Calculated properties

[RPBE//rev-vdW-DF2] CHCCH(O)CHCCH* + O* -> CHCCHCH(O)CC* + OH* on Rh (100) (remark: not checked against measurements): reaction energy E_rxn, non-interacting separate adsorbates = 0.12 eV